First-principles data

According to HSE06+D3(BJ), HgSbP in Cm (remark: doubtful: it includes the strain energy of another functional's geometry) has an energy of formation of 0.18 eV/atom. According to r²SCAN+D3(BJ), MgSb$_{2}$F$_{8}$ in C2/m has an energy of formation of -2.84 eV/atom. According to TPSS, Hf$_{2}$TiS$_{3}$Se$_{3}$ in R3 (remark: doubtful: it includes the strain energy of another functional's geometry) has an energy of formation of -1.40 eV/atom. At the r2SCAN level, KYSeTe in R3m shows an energy of formation of -1.86 eV/atom. According to PET-MAD-S 1.6 (machine-learned potential), Cd$_{2}$Zn$_{2}$SeS$_{3}$ in C2 has an energy of formation of -0.89 eV/atom. According to PET-OMat-S (machine-learned potential), LuNi$_{4}$Sn in Cmmm has an energy of formation of -0.38 eV/atom. According to r²SCAN+rVV10, LaRh$_{2}$GeP in I4mm has an energy of formation of -1.09 eV/atom. At the PBEsol level, GaAl$_{2}$As$_{3}$ in P3m1 shows an energy of formation of -0.39 eV/atom. According to PBEsol, CaCd$_{2}$ZnS$_{4}$ in R3m has an energy of formation of -0.95 eV/atom. According to r2SCAN, In4NAs2Sb in I-4 has an energy of formation of -0.16 eV/atom. At the rSCAN level, YZrSn$_{4}$ in F$\bar{4}$3m (remark: doubtful: it includes the strain energy of another functional's geometry) shows an energy of formation of 0.07 eV/atom. At the r2SCAN level, K$_{4}$Cu$_{4}$SeS$_{3}$ in Imm2 shows an energy of formation of -0.84 eV/atom. According to r²SCAN+rVV10, TlVBr6 in C2/m (remark: doubtful: it includes the strain energy of another functional's geometry) has an energy of formation of -0.99 eV/atom. According to rVV10, CuAgS$_{4}$O$_{10}$ in P$\bar{1}$ has an energy of formation of -0.99 eV/atom. At the PET-OMat-S (machine-learned potential) level, NaPN$_{2}$ in Fd$\bar{3}$m shows an energy of formation of -0.46 eV/atom. At the HSE06 level, IrRhCdGa in F$\bar{4}$3m shows an energy of formation of -0.37 eV/atom.